{"formula": "Zn3LaAs3", "sg": "R-3, #148", "xc": "r2SCAN meta-GGA", "field gradient Vzz (La) [×10²¹ V/m²]": -0.83, "field gradient's asymmetry (La)": 0.00, "quadrupole coupling size (La) [MHz]": 4.14, "highest NQR line (La) [MHz]": 0.887, "field gradient Vzz (Zn) [×10²¹ V/m²]": 1.16, "field gradient's asymmetry (Zn)": 0.75}